Simulation summary

Calculations on a (100) slab of tetragonal RuCuAl$_{4}$ [I422, #97] (11.9 Å film) with PBEsol yield a mean NN distance of 2.496 Å, a height difference between the highest and lowest nuclei in the film of 10.25 Å and a smallest interatomic separation of 2.443 Å.
With PBE+D3(BJ), we obtain for hexagonal MoSeTe [P6$_{3}$mc, #186] a calculated smallest valence-to-conduction band gap at the same k-point of 1.300 eV.
With PBEsol, we obtain for Li incorporated on the Zn sublattice in cubic ordered Mg$_{0.75}$Zn$_{0.25}$O [Pm-3m, #221] (1 in 8) (remark: doubtful) a total spin magnetic moment of the cell of 0.197 Bohr magnetons and a highest spin magnetic moment among all atomic sites of 0.007 Bohr magnetons.
Calculations on the (10-10) surface of Zr2BC [R-3m] (5.8 Å film) with PET-OMat-S (machine-learned potential) yield a γ$_{surf}$ of 2.87 J/m^2.
Calculations on Bi incorporated on the Te sublattice (next to 3 Ti) in hexagonal TiMoTe$_{4}$ [P-6m2, #187] (1 in 16) with rev-vdW-DF2 yield a substitution energy E$_{sub}$ of 1.16 eV.
With HSE06@PBE, we obtain for alpha-GeTe a calculated band-gap energy of 0.85 eV. Measurements on it find an optical gap of 0.5 eV.
Calculations on Cs2InAlBr4Cl2 [I4/mmm] with SevenNet-0+D3(BJ) (machine-learned potential) yield an enthalpy of formation of -1.64 eV atom⁻¹.
Calculations on As substituting for Se in chalcopyrite CuGaSe2 [I-42d] (under +1.2% of biaxial strain in the (001) plane, 25% As) with PBEsol yield a unit cell dimension a of 5.657 Å, a lattice constant c of 10.94 Å, a doped-site bond distance d$_{avg}$, averaged over the 4 nearest neighbours of 2.385 Å and a volume change per atom of -0.103 %.